Calculated properties

HSE06 predicts that MgCrRh₂ intermetallic in P4/mmm has a calculated band gap of 0.00 eV. revTPSS predicts that the beryllium cadmium oxide BeCd₅O₆ in P3m1 has a calculated band gap of 0.00 eV. optPBE-vdW predicts that the zirconium tantalum tin telluride ZrTaSnTe₆ in Cm has a calculated band gap of 0.00 eV. LAK predicts that 2H-YCuO₂ has a calculated band gap of 3.04 eV. Measurements on YCuO2 (phase not stated) find an optical gap of 3.5 eV. HISS predicts that Mg4Pt2PdIn in R-3m (on the lattice of Mg4Pt2PdAg) has a calculated band gap of 0.00 eV. GGA-PBEsol gives Sr2TaNbN2O4 in P4cc (at 2.5 GPa) a calculated band gap of 1.07 eV. HSE06 predicts that Cu₂SiSe₄ in I4̄2m (+2.4% (110) biaxial strain, out-of-plane dimension fixed) has a calculated band gap of 0.00 eV. MS-PBEl gives NbTi₂SSe₅ in P3m1 (+2% biaxial strain parallel to (0001)) a calculated band gap of 0.00 eV. rVV10 gives C4H6Cl10Ge4 in P-1 a calculated band gap of 3.39 eV. HSE06 gives LiHg₂InSe₂S₂ in P4̄ (+2% (001) biaxial strain, out-of-plane dimension fixed) a calculated band gap of 1.46 eV. DD-RSH-CAM predicts that the lithium calcium magnesium fluoride Li₂CaMgF₆ in R3 has a calculated band gap of 14.14 eV. HISS+SOC gives the copper gold telluride Cu₂AuTe₆ in P3̄1m a calculated band gap of 0.00 eV.